- MnO (manganese(II) oxide) [R-3m], -3.6% biaxial strain parallel to (0001): rigid-ion Morse (force field) (remark: doubtful) strain energy E_s 24.51 meV atom⁻¹, ⟨σ_∥⟩ (tension positive) -10.55 GPa
- AlMg2NaS3Se [Cm], +2% biaxial strain in (010), no Poisson relaxation: PBEsol strain energy E_s 5.101 meV atom⁻¹, ⟨σ_∥⟩ (tension positive) 1.824 GPa